| Crystal | System | Theory | Result |
|---|---|---|---|
| hydroxylated α-cristobalite SiO2(101) (single silanols, 4.9 OH/nm²) | band of the antisymmetric Si-O stretch of O bonded to two Si (one mode per cell) at the reacting site before the step O-SiMe3* + HfCl4 → O-HfCl3* + SiMe3Cl (earlier: SiMe3(NMe2) binds at O-H and loses NMe2 as HNMe2), cell covering 1.6 square nanometres | r2SCAN+rVV10 | bond length averaged over the stretching bonds 1.626 angstrom; Cartesian interatomic force constant along the bond 25.6 eV/Å² |
| AlN(10-10) slab with a single H adsorbed on every top-layer N and a single OH on every top-layer Al | band of the O-H stretch of weakly hydrogen-bonded OH bonded to Al (3 modes per cell) at the reacting site before the step O-H* + Hf(NMe2)4 → O-Hf(NMe2)3* + HNMe2, cell covering 0.9 square nanometres | rev-vdW-DF2 | bond length averaged over the stretching bonds 0.976 angstrom |
| bare Ru(0001) surface | band of the symmetric W-F stretch of F bonded to Ru and W (one mode per cell) at the reacting site before the step WF4* → WF3* + F* (earlier: WF6 dissociates at its bond to F, then the fragment gives F to the face), cell covering 1.0 square nanometres | DFT (PBEsol) | bond length averaged over the stretching bonds 1.941 angstrom |
| hydroxylated m-HfO2(001) with 7.6 bridging OH/nm² | band of the O-H stretch of OH bonded to two Hf and Mo (one mode per cell) at the reacting site before the step O-H* + O-MoO2Cl* → (O)2MoO2* + HCl (earlier: MoO2Cl2 binds at O-H and loses Cl as HCl), cell covering 1.1 square nanometres | r2SCAN+rVV10 | bond length averaged over the stretching bonds 0.966 angstrom; Cartesian interatomic force constant along the bond 47.6 eV/Å² |